crystal, space group, case, method, result
tetragonal Ag5Cu3, P4/mmm, "under uniaxial strain of +1.5% in the [110] direction, other dimensions fixed", DFT-PBEsol, average DOS within approximately ±0.2 eV of the Fermi level 0.278 states/eV per atom; strain energy per atom 1.745 meV atom⁻¹; uniaxial stress (tension positive) 2.446 GPa
MgHfIrTl, F-43m, on the lattice of MgHfIrAl, DFT-HSE06, computed direct band gap 1.876 eV